Calculated properties

Within DFT-HSE06, Nᵢ in m-HfO₂ (spin magnetic moments of 0 and 1 μB in charge states +1 and 0, respectively, metastable in charge state 0) (remark: depends on the cell's size; from an extrapolated curve; such barriers missed their lab check, and real ones can be far lower) is found to have a classical thermal barrier for electron capture from the 1D configuration-coordinate model, starting charge state +1 of 0.10 eV and a Marcus barrier for electron capture in charge state +1 of 0.12 eV.

As(N) in beta-Si₃N₄ (N site type: 3 × Si at mean 1.74 Å, spin polarization 1 μB at q = -3 and 0 μB at q = -4) was studied in DFT-r2SCAN (remark: it has rearranged away from the named sites; one charge is never the lowest (negative U); an unsure charge correction; such barriers missed their lab check, and real ones can be far lower), where its classical thermal barrier for electron capture from the 1D configuration-coordinate model, starting charge state -3 equals 0.03 eV and its Marcus barrier for electron capture in charge state -3 equals 0.02 eV.

The (Pt(Si)–Sn(Si)) defect complex in diamond cubic Si (No. 227) (net magnetization 0 μB (q = 0), 1 μB (q = -1)) was studied in DD-r²SCAN (remark: the spin is unsure; from an extrapolated curve; such barriers missed their lab check, and real ones can be far lower), where its classical thermal barrier for electron capture from the 1D configuration-coordinate model, starting charge state 0 equals 0.02 eV.